a ZrCoGe(001) slab (space group P4/nmm, No. 129) (6.4 Å thick film) was studied in PBEsol+DMFT, where its largest paramagnetic-state d-shell local moment at long times equals 0.358 μ_B, its max. d-shell μ_inst equals 1.428 μ_B and its quasiparticle mass enhancement 1/Z equals 1.435. Within DFT-r2SCAN, the point defect S_F (4-fold site) in Rb2NaNbOF5 (space group I4mm, No. 107) (1 of 20 replaced) is found to have an a-axis length of 6.247 Å, a c-axis lattice parameter of 8.566 Å, a ⟨d_NN⟩ (dopant site, 2-fold coordination) of 2.415 Å and a relative variation of the volume per atom of 4.097 %. The neutral point defect Zn_In (2-fold site) in Rh2ZnIn5 (space group P42/m, No. 84) (32-atom supercell, referenced to the pure elements) was studied in PET-OMAD-S (machine-learned potential), where its E_form equals 0.14 eV. The neutral point defect Vac_Ta in TaSn2S4Se2 (space group P-3m1, No. 164) (36-atom supercell, referenced to the pure elements) was studied in r2SCAN+D3(BJ), where its E_form equals 3.58 eV. Within DFT-PBEsol, Sc2Se (space group P63/mmc) is found to have a near-Fermi-level density of states (DOS, window half-width ≈ 0.2 eV) of 1.729 states/eV per atom. The point defect Pb_Si in B20 TcSi (1 of 16 replaced) was studied in DFT-PBEsol, where its near-Fermi-level density of states (DOS, window half-width ≈ 0.4 eV) equals 0.698 states/eV per atom. A sheet of SnZnSeTe (space group P63mc) (1 layer) was studied in DFT (LDA) (remark: doubtful), where its E_vac − E_VBM equals 6.28 eV. A film, in (100) orientation, of YTe2 (about 11 Å thick, with sulfur in place of the outermost tellurium) was studied in DFT-HSE06, where its calculated VBM–CBM gap equals 0.00 eV. Within DFT-PBEsol, a neutral Ge vacancy (9-fold site) in Hf2TiNi4Ge4 (space group Immm) (33-atom cell) is found to have a near-Fermi-level density of states (DOS, window half-width ≈ 0.4 eV) of 0.467 states/eV per atom. Within DFT-PBEsol, a TiSiC2(110) slab (space group Pmc21, No. 26) (11.4 Å thick film) is found to have an E_vac − E_F of 4.01 eV. A neutral Sn-on-Si antisite (site 2 of 3) in SnSi3 (space group C2/m) (32-atom cell, Si-rich) was studied in DFT-r2SCAN, where its E_form equals -0.47 eV. A nanosheet of Hf3S4Se2 (space group P31m, No. 157) (3 monolayers) was studied in HSE06+D3, where its mean distance to the closest neighbouring atom equals 2.559 Å, its vertical distance between the top and bottom atoms equals 15.26 Å and its average spacing between neighboring layers equals 6.126 Å.